DFT results

GGA-PBEsol predicts that LaCsO₂ (P6₃/mmc, No. 194) has a static dielectric constant of 20.9. GGA-PBEsol gives AgNaLa₂Ba₂S₆ (Amm2, No. 38) a static dielectric constant of 16.7. GGA-PBEsol predicts that AuLaO₃ (Ama2, No. 40) has a static dielectric constant of 14.1. GGA-PBEsol gives SrCs₂Ge₂Se₂S₂ (C2/m, No. 12) (using the Cs₂SrSn₂Se₂S₂ cell parameters) (remark: doubtful) a static dielectric constant of 14.7. GGA-PBEsol gives titanite-type CaGe2O5 (C2/c) (-1% biaxial strain in the (001) plane) a static dielectric constant of 12.3. As measured, unstrained CaGe2O5 (phase not stated) has a static permittivity of 10.9 (ceramic, at 10 GHz). SOGGA gives Ba₂CN₂BrI (Cm, No. 8) (pressure: 6 GPa) a static dielectric constant of 7.8. r2SCAN+D3(BJ)-ATM predicts that Sn₂SiGeO₈ (I-4m2, No. 119) has a static dielectric constant of 14.0. r2SCAN+D3(BJ) gives CaCdSn2O6 (Imm2) a static dielectric constant of 25.5. GGA-PBEsol predicts that Al₂Cu₂SeS₃ (Pm, No. 6) has a static dielectric constant of 6.5. r²SCAN predicts that CaSO2 (Aea2) has a static dielectric constant of 10.4. GGA-PBEsol gives CaWO4 (I41/a) (+1% uniaxial strain along [001]) a static dielectric constant of 11.4. Experimentally, unstrained CaWO4 (I41/a) has a static permittivity of 10 (ceramic, microwave frequency). r²SCAN gives Sc₄CaSrO₈ (F-43m, No. 216) a static dielectric constant of 17.6.